low-density a-InGaZnO4 model with ρ = 5.24 g·cm⁻³, O atom (bonded to 2 In and 1 Ga; 2.18 Å from the defect) at an O vacancy (charge 0; the missing O was bonded to 1 In, 1 Ga and 1 Zn; nearest metals Ga at 1.4 Å, Zn at 1.8 Å, In at 2.2 Å, Zn at 3.0 Å and In at 3.5 Å) by HSE06 on r2SCAN geometries (remark: such values missed their lab check; a learned potential made the glass) → ¹⁷O quadrupole coupling constant (C_Q) 4.06 MHz